Computed values

Compound	Case	Theory	Remark	Result
Si	substitutional Au atom adjacent to a Fe interstitial defect, charge +1, spin 1, about Cs symmetry, nucleus: Au with 4 Si at 2.33 to 2.49 Å and 1 Fe at 2.59 Å, part of the defect, 2.59 Å from the atom with the most spin	PBEsol on HSE06 geometries	transition-metal guests' couplings missed their lab check; another electronic state than HSE06's; may be spin-contaminated; the orbital term is left out, and may be large	isotropic HFCC of gold-197 30.9 MHz; ¹⁹⁷Au anisotropic hyperfine coupling b (A∥ = a + 2b) -3.28 MHz
monoclinic Ga2O3	substitutional Fe on the Ga site adjacent to a H interstitial defect, charge 0, spin 2, on the Ga site with 6 O at a mean 2.00 Å, about C1 symmetry, nucleus: O with 3 Ga at 1.84 to 2.03 Å and 1 Fe at 2.17 Å, 2.17 Å from the atom with the most spin	PBEsol on HSE06 geometries	-	a_iso(¹⁷O) -11.0 MHz; A_dip(¹⁷O) (A∥ = A_iso + 2A_dip) -2.60 MHz; site spin magnetisation (Voronoi-cell integration) 0.060 electrons
amorphous In-Zn-O with In:Zn = 1:2	O atom (neighbours Zn at 1.97 Å (which has 4 O), In at 2.08 Å (4 O), In at 2.16 Å (5 O), In at 2.55 Å (6 O); 3.02 Å from the defect) at interstitial H (charge -1; as H on metal; nearest metals Zn at 1.7 Å, In at 2.0 Å, Zn at 2.7 Å, In at 2.8 Å and Zn at 2.9 Å)	LAK on r²SCAN geometries	such values missed their lab check; a learned potential made the glass; usually not the lowest form at this charge; includes a lasting rearrangement of the glass; the sign means little, as η is near 1	¹⁷O quadrupolar coupling constant C_Q -1.33 MHz; EFG asymmetry parameter η 0.93
amorphous In-Ga-Zn-O (In:Ga:Zn = 2:1:2)	O atom (neighbours Zn at 2.01 Å (which has 4 O), In at 2.10 Å (4 O), In at 2.23 Å (5 O), In at 2.28 Å (6 O)), pristine structure from quench run 6	HSE06 ΔSCF on r²SCAN geometries	not checked against measurements; a learned potential made the glass	O 1s chemical shift in binding energy, referenced to the average of all O sites in the defect-free film 0.28 eV
loss of one H atom from adsorbed CH2CCH to the N/Ti-terminated TiN(100) surface, leaving CHCCH* and H*	-	rev-vdW-DF2	-	dTS(C-H), breaking bond 1.47 Å; ν‡ (magnitude of the imaginary frequency, fixed slab) 1265 cm-1; q_ads(TS), net Bader charge -0.63 e; zero-point energy contribution to the forward activation barrier -0.16 eV
orthorhombic Pmc2₁ MgZnO2 with Cl at 2.6×10²¹ cm⁻³ on 6.25% of O sites	ordered alloy, periodic array of neutral dopants, site beside 2 Mg and 2 Zn, at the undoped r2SCAN lattice, site symmetry m, no spin-orbit coupling	TASK on r²SCAN geometries	the same calculation in HSE06 missed its lab check; another form is close in energy, and other methods may prefer it	theoretical Eg(doped) − Eg(undoped), taken between host-like band edges 0.032 eV
SiC (polytype 3C, space group F-43m, dopant Pb, Si-site dopant occupancy 6.25%, concentration 3.0×10²¹ cm⁻³)	neutral dopants in a periodic supercell, undoped r2SCAN lattice parameters, without SOC	LAK on r²SCAN geometries	not checked against measurements	doped-to-undoped conduction band velocity ratio at the filling level for one electron per dopant, corrected for supercell band folding 0.97; fraction of spectral weight remaining in the unfolded conduction band at the one-electron-per-dopant filling level 94 %; Pb character of the conduction band at the Fermi level corresponding to one electron per dopant 6.2 %; projection of the pristine host conduction band onto the atom the dopant replaces, at the Fermi energy assuming one electron per dopant 4.8 %
second activated complex formed as H3PO4 breaks the Si–N bond of Si(OH)3–NHSiH3 (a cluster mimicking silicon nitride) in aqueous medium	4 further explicit waters, etchant at 1 mol/L, associative path; at this point: Si-N breaks	B3LYP-D4/C-PCM	-	distance between the central Si and the leaving N 2.507 Å; imag. freq. (abs. value) 125 cm-1